DFT results

[HSE06] GaN, W_Ga center, global-minimum configuration found for each charge state (remark: not checked against measurements): transition level above the valence band top at a hydrostatic volume change of -1.5% (+2/+1) = 1.883 eV, transition level above the valence band top at a hydrostatic volume change of +1.5% (+2/+1) = 1.911 eV, transition level above the valence band top at -2% biaxial strain in the (001) plane (+2/+1) = 1.815 eV, transition level above the valence band top at +2% biaxial strain in the (001) plane (+2/+1) = 1.839 eV, transition level above the valence band top at -1% strain under uniaxial stress along [100] in the most favourable orientation (+2/+1) = 1.858 eV, transition level above the valence band top at +1% strain under uniaxial stress along [100] in the most favourable orientation (+2/+1) = 1.887 eV
[HSE06] alpha-quartz SiO2, N_O-F_i, global-minimum configuration found for each charge state (remark: the supercell may bias an open shell's anisotropy; it may have changed its form; not checked against measurements): transition level above the valence band top at a hydrostatic volume change of -1.5% (0/-1) = 4.492 eV, transition level above the valence band top at -2% biaxial strain in the (001) plane (0/-1) = 4.595 eV
[HSE06] cubic Y2O3, N_O-V_Y, global-minimum configuration found for each charge state (remark: the supercell may bias an open shell's anisotropy; not checked against measurements): transition level above the valence band top at a hydrostatic volume change of -1.5% (+2/+1) = 2.143 eV, transition level above the valence band top at a hydrostatic volume change of +1.5% (+2/+1) = 2.241 eV, transition level above the valence band top at -2% biaxial strain in the (001) plane in the most favourable orientation (+2/+1) = 2.007 eV, transition level above the valence band top at +2% biaxial strain in the (001) plane in the most favourable orientation (+2/+1) = 2.171 eV, transition level above the valence band top at -1% strain under uniaxial stress along [110] in the most favourable orientation (+2/+1) = 2.142 eV, transition level above the valence band top at +1% strain under uniaxial stress along [110] in the most favourable orientation (+2/+1) = 2.206 eV
[HSE06] CuAu-I ordered In0.5Ga0.5As (P-4m2), Ti_Ga center, alloy with ordered site occupancies, energetically preferred defect structure taken separately for each charge (remark: not checked against measurements): transition level above the valence band top at a hydrostatic volume change of -1.5% (+1/0) = 0.204 eV, transition level above the valence band top at a hydrostatic volume change of +1.5% (+1/0) = 0.195 eV, transition level above the valence band top at -2% biaxial strain in the (001) plane (+1/0) = 0.169 eV, transition level above the valence band top at +2% biaxial strain in the (001) plane (+1/0) = 0.192 eV, transition level above the valence band top at -1% strain under uniaxial stress along [100] of the tetragonal cell (+1/0) = 0.154 eV, transition level above the valence band top at +1% strain under uniaxial stress along [100] of the tetragonal cell (+1/0) = 0.171 eV